Computed values

When Cu substituting for Nb in NbTe4 [C2/c] (1 in 6) is calculated with PET-OMat-S (machine-learned potential), the substitution energy is 2.4 eV.
When Zr-site Y (YZr) in rocksalt ZrN [Fm-3m] (1/16 substitution) is calculated with DFT-r2SCAN (remark: doubtful), the substitution energy is 0.0 eV.
When Ga-site Sn (SnGa) (site 3 of 3) in monoclinic LaGa3 [C2/m] (1/24 substitution) is calculated with DFT-HSE06 (remark: doubtful: it includes the strain energy of another functional's geometry), the substitution energy is 0.7 eV.
When Cd-site Li (LiCd) in trigonal Mg2CdHgSe4 [P3m1] (1/4 substitution) is calculated with WC (remark: doubtful: it includes the strain energy of another functional's geometry), the substitution energy is -0.1 eV.
When Al substituting for Sn in Cu2HgSnS4 [I-42m] (1 in 4) is calculated with DFT-HSE06 (remark: doubtful: it includes the strain energy of another functional's geometry), the substitution energy is -1.2 eV.
We ran SG4 on Zn-site Ag (AgZn) in tetragonal Sc2Cu2Zn [P4/mbm] (1/6 substitution) (remark: doubtful: it includes the strain energy of another functional's geometry) and found that its substitution energy is 0.1 eV.
We ran DFT (LDA) on Se substituting for P in Ti4N2PSb [P-6m2] (1 in 4) (remark: doubtful: it includes the strain energy of another functional's geometry) and found that its substitution energy is -0.1 eV.
We ran r²SCAN+D3(BJ) on Pt substituting for Sb (3-fold site) in Sb2AsS2 [C2/m] (1 in 12) and found that its substitution energy is 1.0 eV.
When S-site I (IS) (site 1 of 3) in wurtzite-stannite Cu2ZnGeS4 (1/16 substitution) is calculated with DFT-PBEsol, the substitution energy is 1.6 eV.
When F-site O (OF) in cubic Rb2CaZnF6 [Fm-3m] (1/24 substitution) is calculated with DFT-HSE06 (remark: doubtful: it includes the strain energy of another functional's geometry), the substitution energy is 4.1 eV.
We ran DFT-PBEsol on Zr-site Ta (TaZr) in monoclinic Rb2Ag2ZrS2Se2 [C2] (1/4 substitution) and found that its substitution energy is 2.5 eV.
When Sn-site Pb (PbSn) (site 2 of 3) in orthorhombic La4GaSn3 [Pmm2] (1/12 substitution) is calculated with DFT-PBEsol, the substitution energy is 0.5 eV.
When S-site Cl (ClS) (site 3 of 3) in hexagonal La3TiAlS7 [P63] (1/14 substitution) is calculated with DFT-r2SCAN, the substitution energy is 0.1 eV.
When P-site Te (TeP) in orthorhombic Ca5SbP2 [Fmmm] (1/8 substitution) is calculated with DFT (LDA), the substitution energy is 0.0 eV.
When Zn-site Al (AlZn) (site 1 of 3) in orthorhombic MgLa2Pt3Zn4 [C222] (1/12 substitution) is calculated with r²SCAN+SOC (remark: doubtful: it includes the strain energy of another functional's geometry), the substitution energy is -0.6 eV.
When Ba-site K (KBa) in orthorhombic Ba2TiRuO6 [Cmmm] (1/6 substitution) is calculated with PET-OMat-S (machine-learned potential), the substitution energy is 2.9 eV.